DFT results

Task: estimate the rev-vdW-DF2 result for interstitial S in the subsurface of ferromagnetic Co(0001) (S areal density 2.1 nm⁻², energetically preferred site between 2.15 and 4.3 Å deep) (remark: metastable, as a structure with a displaced host atom lies lower).
Answer: height of S above the clean surface's top atoms -2.68 Å, distance from S to the nearest Co 1.99 Å, Bader charge of S -0.61 e and change in the slab's magnetic moment -1.3 μB

Task: estimate the rev-vdW-DF2 result for atomic S on the Si-terminated Mo3Si(110) surface (1.5 S atoms/nm², most stable site).
Answer: height of S above the clean surface's top atoms 1.40 Å, distance from S to the nearest Si 2.16 Å, distance from S to the nearest Mo 2.50 Å and Bader charge of S -0.95 e